Formula  Space group  Theory  Volume per atom [A^3/atom]
Ca2ZrSnO6  Pmm2  DFT-PBEsol  13.6